{"compound": "Mn2NbB4", "space_group": "Immm", "method": "PET-OMat-S (machine-learned potential)", "remark": "without LO-TO splitting", "ω_max(Γ) [cm^-1]": 786}
{"compound": "Au2InBi", "space_group": "Pmmm", "method": "GGA-PBEsol", "remark": "without LO-TO splitting", "ω_max(Γ) [cm^-1]": 119}
{"compound": "K2SrPbSn2O7", "space_group": "P3", "method": "SevenNet-0 (machine-learned potential)", "remark": "without LO-TO splitting", "ω_max(Γ) [cm^-1]": 747}
{"compound": "Cs2O", "system": "sheet", "method": "WC", "remark": "without LO-TO splitting", "ω_max(Γ) [cm^-1]": 325}
{"compound": "Fe3GeN", "space_group": "Cmcm", "method": "PET-OMat-S (machine-learned potential)", "remark": "without LO-TO splitting", "ω_max(Γ) [cm^-1]": 580}
{"compound": "CrPt12", "space_group": "Im-3", "method": "GGA-PBEsol", "remark": "not the ground state; without LO-TO splitting", "ω_max(Γ) [cm^-1]": 241}
{"compound": "C6H12Bi2O8", "space_group": "P-1", "method": "rVV10", "remark": "without LO-TO splitting", "ω_max(Γ) [cm^-1]": 3496}
{"compound": "Co2Pt2Ni3", "space_group": "Cm", "method": "EAM (force field)", "remark": "without LO-TO splitting", "ω_max(Γ) [cm^-1]": 265}